Computed values

hydroxylated monoclinic HfO2(-111), with 2.3 terminal OH and 2.3 bridging OH per nm², reaction Mo(CO)6 → MoC6O6* (in which the surface's O-H bond parts), 1.31 nm² cell; ωB97M-V//r2SCAN+rVV10 (remark: r2SCAN+rVV10 missed its lab check on barriers); activation barrier (from the adsorbed state): 0.81 eV; transition-state energy (relative to the separated reactants): -0.15 eV
clean (100) surface of TiN, dicarbonyl(methylcyclopentadienyl)(nitrosyl)molybdenum adsorbed on a full inhibitor layer of aniline (bound by aniline → C6H6N* + ½ H2; 4.5 per nm²), less one molecule per cell,, lateral cell area 1.78 nm², under 10 Pa of gas; transition-state theory on optB88-vdW//r2SCAN+rVV10 (remark: not checked against measurements; its electronic state is in doubt; with estimated vibrations); log10 of the equilibrium fractional coverage by the intact molecule, ignoring reactions (250 °C): -5.7
bare Cu(110), reaction MoCl5 → MoCl4* + Cl*, 1.08 nm² cell; rev-vdW-DF2//r2SCAN+rVV10 (remark: r2SCAN+rVV10 missed its lab check on barriers; the saddle may be that of another motion); activation barrier (from the adsorbed state): 0.21 eV; transition-state energy (relative to the separated reactants): -3.62 eV
amorphous SiO2 with 4.1 OH per nm², reaction O-[C3H9Si]* + Cu(hfac)2 → O-Cu(hfac)* + [C3H9Si]hfac (Cu(hfac)2 = bis(hexafluoroacetylacetonato)copper) at a full inhibitor layer of (dimethylamino)trimethylsilane (bound by SiMe3(NMe2) + H* → SiC3H9* + C2H7N; 2.8 per nm²), 1.45 nm² cell, gas at 10 Pa; transition-state theory on optB88-vdW//r2SCAN+rVV10 (remark: not checked against measurements; crowded by its periodic images; one patch of a glass that a learned potential made; the slab has a lower form; with estimated vibrations); log10 of the net rate per site in s⁻¹, ignoring competing reactions (150 °C): -19.4; log10 of the net rate per site in s⁻¹, ignoring competing reactions (250 °C): -16.2; log10 of the net rate per site in s⁻¹, ignoring competing reactions (350 °C): -14.1